Computed values

gaseous InBr3(thf) (name: tribromo(tetrahydrofuran)indium) was studied in G0W0@ωB97X-D3(BJ)//ωB97X-D3(BJ) (remark: not checked against measurements), where its binding energy of occupied level 20, counted from the highest, with levels of like energy grouped equals 25.2 eV, its binding energy of occupied level 21, counted from the highest, with levels of like energy grouped equals 25.3 eV, its binding energy of occupied level 22, counted from the highest, with levels of like energy grouped equals 25.3 eV, its binding energy of occupied level 23, counted from the highest, with levels of like energy grouped equals 25.4 eV, its binding energy of occupied level 24, counted from the highest, with levels of like energy grouped equals 26.2 eV and its binding energy of occupied level 25, counted from the highest, with levels of like energy grouped equals 33.3 eV.
gaseous GaMe2(hfac) (name: (hexafluoroacetylacetonato)dimethylgallium) was studied in G0W0@ωB97X-D3(BJ)//ωB97X-D3(BJ) (remark: not checked against measurements), where its binding energy of occupied level 20, counted from the highest, with levels of like energy grouped equals 22.0 eV, its binding energy of occupied level 21, counted from the highest, with levels of like energy grouped equals 22.3 eV, its binding energy of occupied level 22, counted from the highest, with levels of like energy grouped equals 22.3 eV, its binding energy of occupied level 23, counted from the highest, with levels of like energy grouped equals 24.1 eV, its binding energy of occupied level 24, counted from the highest, with levels of like energy grouped equals 24.9 eV and its binding energy of occupied level 25, counted from the highest, with levels of like energy grouped equals 26.0 eV.
gaseous Sn(dmamp)2 (name: bis(1-dimethylamino-2-methyl-2-propoxo)tin) was studied in G0W0@ωB97X-D3(BJ)//ωB97X-D3(BJ) (remark: not checked against measurements), where its binding energy of occupied level 20, counted from the highest, with levels of like energy grouped equals 22.0 eV, its binding energy of occupied level 21, counted from the highest, with levels of like energy grouped equals 22.5 eV, its binding energy of occupied level 22, counted from the highest, with levels of like energy grouped equals 23.1 eV, its binding energy of occupied level 23, counted from the highest, with levels of like energy grouped equals 24.1 eV, its binding energy of occupied level 24, counted from the highest, with levels of like energy grouped equals 28.4 eV and its binding energy of occupied level 25, counted from the highest, with levels of like energy grouped equals 29.2 eV.
gaseous GaMe2(Me-amd) (name: (N,N'-dimethylacetamidinato)dimethylgallium) was studied in G0W0@ωB97X-D3(BJ)//ωB97X-D3(BJ) (remark: not checked against measurements), where its binding energy of occupied level 20, counted from the highest, with levels of like energy grouped equals 24.4 eV, its binding energy of occupied level 21, counted from the highest, with levels of like energy grouped equals 24.6 eV, its binding energy of occupied level 22, counted from the highest, with levels of like energy grouped equals 24.6 eV, its binding energy of occupied level 23, counted from the highest, with levels of like energy grouped equals 26.6 eV and its binding energy of occupied level 24, counted from the highest, with levels of like energy grouped equals 29.3 eV.
gaseous ZnEt(OiPr) (name: ethyl(isopropoxo)zinc) was studied in G0W0@ωB97X-D3(BJ)//ωB97X-D3(BJ) (remark: not checked against measurements), where its binding energy of occupied level 20, counted from the highest, with levels of like energy grouped equals 24.2 eV and its binding energy of occupied level 21, counted from the highest, with levels of like energy grouped equals 29.5 eV.